## the first transition state in the aqueous cleavage of the In-P bond of In(OH)2(H2O)-PH2 (a cluster model of InP) by OH⁻, no further explicit waters, etchant at 1 mol/L, hydrolysis; at this point: In-O forms and In-P breaks
ωB97M-V/SMD//B3LYP-D4 results
Wiberg bond order (WBO) of the indium–phosphorus bond to the leaving group: 0.15
intrinsic atomic orbital partial charge on the central indium atom: 1.57 e
leaving-phosphorus IAO charge: -0.62 e
In-O Wiberg bond order (forming bond): 0.29